the gas-phase ligand exchange AlH(C2H5)2 + SiH4 → AlH2(C2H5) + SiH3CH2CH3 by CCSD(T)//ωB97X-D3(BJ) (remark: not checked against measurements) => H(products) − H(reactants) at 298 K -2.7 kJ/mol
Cl-terminated Ge(001)-(2×1), reaction PH3(g) + Cl* → PH2* + HCl(g) (exchange with a surface group; the two bonds swap partners) at a surface Sn atom next to Ge, 2.56 nm² surface cell by rev-vdW-DF2//r2SCAN+rVV10 (remark: not checked against measurements) => adsorption energy of the reactant before it reacts (negative values mean binding) -0.25 eV, E_rxn (separated products vs. separated reactants) 0.14 eV, product-complex energy relative to the separated reactants (products adsorbed, not yet desorbed) 0.09 eV, energy required to desorb the gaseous product 0.05 eV
the reaction WO(C2H4)Cl3* → WOCl3* + C2H4* on W(110) by harmonic transition-state theory on r2SCAN+rVV10//rev-vdW-DF2 (remark: the same calculation in rev-vdW-DF2 missed its lab check on barriers; only an estimate, as no saddle converged) => decadic logarithm of the forward rate coefficient in s⁻¹ at 200 °C 3.6, decadic logarithm of the forward rate coefficient in s⁻¹ at 300 °C 5.3, decadic logarithm of the forward rate coefficient in s⁻¹ at 400 °C 6.5, lg(k_rev/s⁻¹) at 300 °C, site-normalised, unit coverages -2.2
formation of Ga(C2H4)(C2H5)2 and CH4 from Ga(C2H5)3 and CH3 via gas-phase abstraction by transition-state theory with Eckart tunneling on PBE0-D3(BJ)//ωB97X-D3(BJ) => common logarithm of the high-pressure limiting rate coefficient in cm³ molecule⁻¹ s⁻¹ at 100 °C -16.9, common logarithm of the high-pressure limiting rate coefficient in cm³ molecule⁻¹ s⁻¹ at 200 °C -16.2, common logarithm of the high-pressure limiting rate coefficient in cm³ molecule⁻¹ s⁻¹ at 300 °C -15.7, common logarithm of the high-pressure limiting rate coefficient in cm³ molecule⁻¹ s⁻¹ at 400 °C -15.2
hexagonal InN (P63mc) with Te substituting for 6.25% of the N atoms (2.0×10²¹ cm⁻³), regularly spaced neutral dopants, constrained to the pristine r2SCAN cell, no SO coupling by HSE06 on r2SCAN geometries (remark: not checked against measurements) => penetration of the Fermi level into the conduction band 2.055 eV
SiH3N(CH3)2 adsorbed on Si-terminated TaSi2(10-12) with 11.8 × 10¹⁴ atoms/cm² of predeposited Si, surface cell area 1.53 nm² by r2SCAN+rVV10//rev-vdW-DF2 (remark: the same calculation in rev-vdW-DF2 missed its lab check on clean surfaces) => E_ads (negative if bound) -1.22 eV
hexagonal La2O3 (space group P-3m1), Co on La's site, charge +3, spin 5/2, about Cs symmetry, nucleus: La with 7 O at 2.35 to 2.69 Å, 3.97 Å from the atom with the most spin, mean of 2 alike by DD-PBE0 on HSE06 geometries (remark: hardly checked against measurements for such a metal; a lower, rearranged state exists; the isotropic part lacks core polarization) => isotropic hyperfine constant a_iso of ¹³⁹La 3.30 MHz, anisotropic ¹³⁹La hyperfine coupling constant b (A∥ = a + 2b) 0.94 MHz
zinc-blende SiGe (space group F-43m), Zn on Si's site, an ordered alloy, charge -1, spin 1/2, about Cs symmetry, nucleus: Si with 4 Ge at 2.40 to 2.41 Å, 6.05 Å from the atom with the most spin, mean of 2 alike by r2SCAN on HSE06 geometries (remark: probably depends on the cell's size) => site spin magnetisation (Voronoi-cell integration) 0.027 electrons
a-In-Zn-O (cation ratio In:Zn = 1:5), O atom (bonded to 1 In and 3 Zn; 3.07 Å from the defect) at an O vacancy holding one H (charge +1; as H on metal; the missing O was bonded to 4 Zn; nearest metals Zn at 1.9 Å, Zn at 2.0 Å, Zn at 2.2 Å, Zn at 2.3 Å and Zn at 2.7 Å) by r2SCAN meta-GGA (remark: not checked against measurements; a learned potential made the glass; without the cell's charged background, about 0.2 eV higher per unit of positive charge; with the core hole its sign may differ) => O 1s BE shift (initial state only) vs. mean O BE of the defect-free film 0.04 eV, O 1s BE shift (initial state only, same atom, defective minus pristine) 0.35 eV
β-Si3N4 (0001) facet functionalized with NH2 at 6.0/nm² and NH at 6.0/nm², C atom (in a molecule with no bond to the surface; bonded to 2 H, C and Si) of intact adsorbed (3-aminopropyl)triethoxysilane, θ = 0.67 nm⁻² by r2SCAN ΔSCF on r2SCAN+rVV10 geometries (remark: its lab check passed, but had no case like this) => binding energy Eb of the carbon 1s level with respect to the vacuum level of the surface without adsorbates (calibrated to one measured line) 288.78 eV
monoclinic ZrO2(-111) hydroxylated to 4.5 bridged OH groups/nm², surface Zr atom (bonded to 6 O; 1.9 Å below the adsorbate-free surface's top heavy atom) beside the adsorbed product of the step O-H* + (O)2Zr(NMe2)2* → (O)3Zr(NMe2)* + HNMe2 (earlier: Zr(NMe2)4 binds at O-H and loses NMe2 as HNMe2, then the grafted group loses NMe2 as HNMe2 to another O-H), θ = 0.75 nm⁻² by HSE06 ΔSCF on r2SCAN+rVV10 geometries (remark: its lab check passed, but had no case like this; its calibration, in a metal, may not carry over; the product may have lower forms; less sure for a transition metal in a compound) => binding energy Eb of the zirconium 3d5/2 level with respect to the vacuum level of the surface without adsorbates (calibrated to one measured line) 186.09 eV
antipolar o-HfO2 (Pbca) with 3.12% anion-site N doping compensated by V_O on 1.56% of O sites, lattice-matched to the (001) plane of the polar phase at 0% biaxial strain, in its own lowest-energy orientation, Hf32O61N2 supercell by r2SCAN+rVV10 => mean Hf charge state from Bader partitioning, positive for electron loss 2.72 e, mean O charge state from Bader partitioning, positive for electron loss -1.37 e, mean N charge state from Bader partitioning, positive for electron loss -1.73 e